Task: estimate the r2SCAN+U+rVV10 result for TiVO4(OH) [P-1].
Answer: shear modulus μ 70 GPa and Young's modulus E 177 GPa

Task: estimate the r2SCAN result for Ca3V2O8 [I4122].
Answer: shear modulus μ 33 GPa and Young's modulus E 88 GPa